amorphous InGaZnO4 of low density (5.24 g/cm³), Ga atom (bonded to 4 O at 1.81 to 1.90 Å), defect-free, quenched sample 5 by r2SCAN meta-GGA (remark: such values missed their lab check; a learned potential made the glass) -> ⁷¹Ga quadrupolar coupling constant C_Q -21.6 MHz, asymmetry η_Q of the quadrupole coupling tensor 0.24